First-principles data

[HISS] Si dangling bond (backed by three C) with B in place of the Si near the interface of SiO2 on the polar faces of 4H-SiC (model 3), 0.7 Å into the 4H-SiC from interface 1, the Si face, (0001), of 4H-SiC against SiO2 (remark: one site in one model; not checked against measurements): passivation reaction energy (negative if exothermic) exchanging atoms with α-rhombohedral B and Si (Fermi level at mid-gap of 4H-SiC) = -0.26 eV